DFT results

According to r²SCAN+rVV10, a statistically disordered mixed crystal of CdSn(As0.375P0.625)2 (I-42d, #122) has an alloy mixing energy E_mix of 3.1 meV atom⁻¹, an interaction parameter Ω of 0.027 eV per shared site, a calculated density of 5.17 g/cm³ and a volume expansion relative to Vegard's rule of -0.1 %. At the r²SCAN+rVV10 level, a statistically disordered mixed crystal of Pb0.244Mg0.756Se (Fm-3m, #225) shows an alloy mixing energy E_mix of 55.2 meV atom⁻¹, an interaction parameter Ω of 0.598 eV per shared site, a calculated density of 5.45 g/cm³ and a volume expansion relative to Vegard's rule of 1.5 %. At the DFT-r2SCAN level, a statistically disordered mixed crystal of Nb0.25Y0.75B2 (P6/mmm, #191) shows an alloy mixing energy E_mix of -17.4 meV atom⁻¹, an interaction parameter Ω of -0.278 eV per shared site, a calculated density of 5.49 g/cm³ and a volume expansion relative to Vegard's rule of -1.0 %.